When Ta2MoOs (Fm-3m) is calculated with MACE-MPA-0 (machine-learned potential), the B0 is 346 GPa.

When CoTaSc2 (No. 44) is calculated with r2SCAN, the length of lattice vector a is 3.215 Å, the b lattice parameter is 4.738 Å, the c is 9.540 Å, the ρ is 7.536 g/cm3, the average nearest-neighbor distance is 2.604 Å and the minimum first-shell distance around Co is 2.434 Å.